Calculated properties

| formula | case | functional | remark | result |
|---|---|---|---|---|
| amorphous In-Zn oxide (In:Zn = 1:5) | O atom (bonded to 3 In; 3.13 Å from the defect) at interstitial H (charge -1; as a hydroxyl; nearest metals Zn at 2.4 Å, Zn at 2.5 Å, In at 2.6 Å, Zn at 2.7 Å and In at 2.9 Å) | r²SCAN | such values missed their lab check; a learned potential made the glass; it may ionize in a larger cell; metals trap two of the electrons, and in HSE06 such forms are almost never as stable as charge +1 | ¹⁷O QCC (C_Q) 3.78 MHz; η_Q 0.35 |
| am-InGaZnO4 | O atom (neighbours In at 2.11 Å (which has 5 O), In at 2.12 Å (5 O), In at 2.13 Å (5 O); 2.81 Å from the defect) at an O vacancy (charge 0; the missing O was bonded to 1 In, 1 Ga and 1 Zn; nearest metals Ga at 1.7 Å, Zn at 1.8 Å, In at 2.4 Å, Zn at 3.2 Å and In at 3.4 Å) | LAK on r2SCAN geometries | such values missed their lab check; a learned potential made the glass | ¹⁷O QCC (C_Q) 5.48 MHz; η_Q 0.46 |
| amorphous 1:1:4 indium-gallium-zinc oxide | O atom (bonded to 4 Zn; 3.18 Å from the defect) at an O vacancy holding one H (charge +1; as H on metal; the missing O was bonded to 2 Ga and 1 Zn; nearest metals Zn at 1.9 Å, Ga at 1.9 Å, Ga at 1.9 Å, Ga at 3.2 Å and Ga at 3.4 Å) | r²SCAN | such values missed their lab check; a learned potential made the glass | ¹⁷O QCC (C_Q) -2.89 MHz; η_Q 0.39 |
| amorphous InZnO_x (In/Zn = 5/1) | O atom (bonded to 2 In and 1 Zn; 3.44 Å from the defect) at interstitial H (charge +1; as a hydroxyl; nearest metals In at 2.4 Å, In at 2.5 Å, In at 2.6 Å, In at 2.8 Å and In at 3.3 Å) | r²SCAN | such values missed their lab check; a learned potential made the glass | ¹⁷O QCC (C_Q) 4.25 MHz; η_Q 0.61 |
| amorphous In-Ga-Zn oxide (In:Ga:Zn = 5:1:3) | O atom (bonded to 2 In and 1 Ga; to 2 In, 1 Ga and 1 Zn without the defect; 1.57 Å from the defect) at interstitial H (charge +1; as a hydroxyl; nearest metals Zn at 2.2 Å, Ga at 2.5 Å, In at 2.7 Å, In at 2.7 Å and In at 2.7 Å) | LAK on r2SCAN geometries | such values missed their lab check; a learned potential made the glass; the structure isn't a minimum in HSE06 | ¹⁷O QCC (C_Q) 3.47 MHz |
| amorphous 10:1:1 indium-gallium-zinc oxide | O atom (bonded to 4 In; 3.49 Å from the defect) at interstitial H (charge +1; as a hydroxyl; nearest metals Zn at 2.4 Å, In at 2.6 Å, Ga at 2.6 Å, In at 2.7 Å and In at 2.8 Å) | r²SCAN | such values missed their lab check; a learned potential made the glass | ¹⁷O QCC (C_Q) 2.42 MHz; η_Q 0.71 |
| amorphous GaZnO_x (Ga/Zn = 1/1) | O atom (bonded to 2 Ga and 2 Zn; 3.17 Å from the defect) at interstitial H (charge -1; as a hydroxyl; nearest metals Ga at 2.4 Å, Ga at 2.5 Å, Zn at 2.5 Å, Ga at 2.7 Å and Ga at 2.9 Å) | r²SCAN | such values missed their lab check; a learned potential made the glass; metals trap two of the electrons, and in HSE06 such forms are almost never as stable as charge +1; includes a lasting rearrangement of the glass | ¹⁷O QCC (C_Q) -3.26 MHz; η_Q 0.47 |
| amorphous 1:3:6 indium-gallium-zinc oxide | O atom (bonded to 2 Ga and 1 Zn; to 2 Ga and 2 Zn without the defect; 2.81 Å from the defect) at an O vacancy holding two H (charge +2; as one H on metal and a hydroxyl; the missing O was bonded to 1 In, 1 Ga and 1 Zn; nearest metals Ga at 2.1 Å, Zn at 2.5 Å, In at 2.7 Å, Zn at 3.3 Å and Ga at 3.5 Å) | HSE06 on r2SCAN geometries | such values missed their lab check; a learned potential made the glass | ¹⁷O QCC (C_Q) 3.78 MHz |
| amorphous 1:2:1 indium-gallium-zinc oxide | O atom (bonded to 2 In, 1 Ga and 1 Zn; 3.92 Å from the defect) at interstitial H (charge -1; as H on metal; nearest metals Ga at 1.7 Å, Zn at 1.7 Å, Ga at 2.5 Å, Zn at 2.7 Å and Ga at 3.0 Å) | r²SCAN | such values missed their lab check; a learned potential made the glass; usually not the lowest form at this charge; includes a lasting rearrangement of the glass | ¹⁷O QCC (C_Q) -1.51 MHz; η_Q 0.64 |
| amorphous In-Ga-Zn oxide (In:Ga:Zn = 4:2:3) | O atom (bonded to 1 In, 1 Ga and 1 Zn at 1.89 to 2.10 Å), defect-free, quenched sample 5 | LAK on r2SCAN geometries | such values missed their lab check; a learned potential made the glass | ¹⁷O QCC (C_Q) 4.64 MHz |
| amorphous In-Ga-Zn oxide (In:Ga:Zn = 2:1:1) | O atom (bonded to 4 In at 2.10 to 2.28 Å), defect-free, quenched sample 4 | r2SCAN with semicore states | such values missed their lab check; a learned potential made the glass | ¹⁷O QCC (C_Q) 3.71 MHz |
| amorphous 4:1:1 indium-gallium-zinc oxide | O atom (of a hydroxyl; neighbours Zn at 2.04 Å (which has 4 O), In at 2.15 Å (6 O), In at 2.18 Å (6 O); H at 1.023 Å; 1.02 Å from the defect) at interstitial H (charge -1; as a hydroxyl; nearest metals In at 2.4 Å, Zn at 2.6 Å, In at 2.8 Å, In at 2.8 Å and In at 3.1 Å) | HSE06 on r2SCAN geometries | such values missed their lab check; a learned potential made the glass; metals trap two of the electrons, and in HSE06 such forms are almost never as stable as charge +1; includes a lasting rearrangement of the glass | ¹⁷O QCC (C_Q) -3.70 MHz; η_Q 0.49 |